DFT results

- aqueous half-reaction [Cu(OH)2(H2O)3] + H⁺ + e⁻ ⇌ [Cu(OH)(H2O)] + 3 H2O: r2SCAN-D4/SMD//B3LYP-D4 with no outer waters (remark: the same calculation in ωB97M-V/SMD missed its lab check; the method's mean absolute error on like measurements is 0.26 V) E° vs SHE 0.68 V
- gaseous GaCl(NEtMe)⁻, singlet, anion of: chloro(ethylmethylamido)gallium: ωB97X-D3(BJ) zero-point vibrational energy 3.002 eV
- the gas-phase ion-pair formation e⁻ + AlO(OH) → Al(OH)⁺ + O⁻ + e⁻: B2GP-PLYP-D3(BJ)//ωB97X-D3(BJ) (remark: not checked against measurements) thermodynamic threshold energy at 0 K 11.88 eV
- freestanding (100) film of orthorhombic TiO<sub>2</sub> (brookite, space group Pbca) with a thickness of 6 cation layers, indexed using lattice constants 9.2 × 5.4 × 5.1 Å, O-to-N exchange, 1 × (3 O out, 2 N in) per face per lateral cell of 28 Å²: HSE06 on r2SCAN+rVV10 geometries (remark: not checked against measurements; the k-mesh can miss a band edge) ionisation energy (mean of both faces) 7.01 eV, electron affinity averaged over both surfaces 3.66 eV, theoretical bandgap (counting any surface states) 3.36 eV
- (100) face of bare copper, ordered monolayer of the carboxylic acid C5H10O2 (R-COOH → RCOO* + ½ H2, R = butyl): rev-vdW-DF2 (remark: this kind of calculation missed its lab check) molecular areal density of lowest energy per molecule (candidates 3.94, 4.51 and 5.26) 5.26 molecules/nm²
- gaseous InMe3(OMe2)⁻, doublet, in loosely held pieces, anion of: (dimethyl ether)trimethylindium: ωB97X-D3(BJ) (remark: the ion is at best metastable) closest In-C distance 2.234 angstrom, In–O separation 4.805 angstrom
- gas-phase ion-pair formation e⁻ + InCl(OiPr) → In(OiPr)⁺ + Cl⁻ + e⁻: PBE0-D3(BJ)//ωB97X-D3(BJ) (remark: not checked against measurements) thermodynamic threshold energy at 0 K 6.67 eV
- aqueous silicon–silicon bond oxidation in the SiH(OH)<sub>2</sub>–SiH<sub>3</sub> cluster model of Si with peracetic acid as the oxidizer, 1 M etchant, +3 explicit H2O, multi-step oxidation: ωB97M-V/C-PCM//B3LYP-D4 (remark: this method missed its lab check) activation free energy at 25 °C (largest rise from the reactants or any earlier minimum) 80.5 kJ mol⁻¹, log10 of the per-bond transition state theory rate in s⁻¹ at 25 °C in 1 M etchant -1.3